Calculated properties

Calculations on CsGdZnSe3 (Cmcm) (at 300 K) with r²SCAN+rVV10 yield a 50% quantile of the κL-weighted phonon frequency distribution of 40 cm⁻¹ and a 90% quantile of the κL-weighted phonon frequency distribution of 103 cm⁻¹.

Calculations on YPd3S4 (Pm-3n) with DFT-r2SCAN yield a (1/ρ)(dρ/dT) at 300 K of 0.36 % per K, a resistivity ρ at T = 77 K of 17 uOhm cm, a resistivity of a 8 nm nanowire along the most favorable of the three axes at 300 K of 120 uOhm cm, a 300 K current-weighted mean free path of conduction electrons of 4.1 nm, a Drude relaxation time at 300 K of 7.8 fs and a Wiedemann–Franz electronic thermal conductivity at 300 K of 7.6 W m⁻¹ K⁻¹.